DFT results

single Co adatom at an A step (with a square microfacet) of Ir(111) by transition-state theory on RPBE with r2SCAN+rVV10's prefactor (remark: the same calculation in r2SCAN+rVV10 missed its lab check on barriers; the prefactor is assumed, and may be tenfold off) → single-path rate of adatom descent at the step via atomic exchange at 25 °C 0.019 s⁻¹, single-path rate of adatom descent at the step via atomic exchange at 100 °C 13 s⁻¹, single-path rate of adatom descent at the step via atomic exchange at 250 °C 22000 s⁻¹, single-path rate of adatom descent at the step via atomic exchange at 400 °C 1.4e+06 s⁻¹